{"formula": "Cd3SSeTe", "sg": "Imm2", "xc": "GGA-PBEsol", "average electron effective mass [m_0]": 0.06}
{"formula": "CoW5Nb4", "sg": "No. 123", "xc": "optB88-vdW", "total magnetic moment per atom [μB per atom]": 0.14}
{"formula": "monoclinic aluminum niobate", "case": "+1.5% uniaxial strain along [010], other dimensions held", "xc": "WC", "remark": "doubtful", "mh* (harmonic average over directions) [m_0]": 3.140}
{"formula": "Ti2Te", "sg": "No. 194", "xc": "AM05", "bulk modulus B [GPa]": 103}
{"formula": "stibnite antimony trisulfide", "case": "+0.75% biaxial strain in the (100) plane", "xc": "HSE06+D3(BJ)", "calculated minimum vertical band gap [eV]": 1.972, "expt.": "unstrained Sb2S3 (Pnma): smallest direct gap 1.72 eV (single crystal, direct, optical absorption)"}
{"formula": "AuRuP", "sg": "No. 216", "xc": "GGA-PBEsol", "elastic modulus C44 [GPa]": 33.35, "Poisson's ratio (Hill)": 0.407, "aggregate compressional wave velocity VP [km s⁻¹]": 4.654, "aggregate shear-wave velocity VS [km s⁻¹]": 1.841, "elastic-constant Debye temperature TD [K]": 250.1}
{"formula": "Pb3Hg3S2Se4", "sg": "P-3m1", "xc": "PET-OMat-S (machine-learned potential)", "frequency of the lowest Γ-point optical mode (negative values denote imaginary frequencies) [cm^-1]": -75.88}
{"formula": "Ca2PdAu3In2", "sg": "P3m1", "xc": "MACE-MPA-0 (machine-learned potential)", "remark": "without LO-TO splitting", "highest phonon wavenumber at q = 0 (without LO–TO splitting) [cm^-1]": 171}